Computed values

| Formula | Space group | Method | Remark | Maximum zone-center phonon frequency (no LO-TO splitting) [cm-1] |
|---|---|---|---|---|
| Pb3Cd5S8 | P3m1, trigonal | PET-OMat-S (machine-learned potential) | without LO-TO splitting | 274 |
| SnHg3S4 | P-43m, cubic | PBEsol | without LO-TO splitting | 261 |
| ordered CaZnGe0.5Sn0.5 | P-6m2, hexagonal | HSE06 | without LO-TO splitting | 231 |
| Co3Ag2Cu2 | C2/m | MACE-MPA-0 (machine-learned potential) | without LO-TO splitting | 227 |
| Zn3GeS4 | Pmm2, orthorhombic | PBEsol | without LO-TO splitting | 318 |
| Gd3Fe3AlGa2 | Amm2, orthorhombic | PET-OMat-S (machine-learned potential) | without LO-TO splitting | 233 |
| TiCo2PtSi5 | P3m1, trigonal | PET-OMat-S (machine-learned potential) | without LO-TO splitting | 359 |
| Mo4Co2NiPt | Pmm2, orthorhombic | PBEsol | without LO-TO splitting | 268 |
| Zr3Ni2Cu | P4/mmm, tetragonal | EAM (force field) | without LO-TO splitting | 228 |
| rock salt TaC | - | WC | without LO-TO splitting | 554 |
| CuInSiTe4 | I-4, tetragonal | MACE-MPA-0 (machine-learned potential) | without LO-TO splitting | 329 |
| ordered NbW0.5Mo0.5 | P4/mmm, tetragonal | PBEsol | without LO-TO splitting | 268 |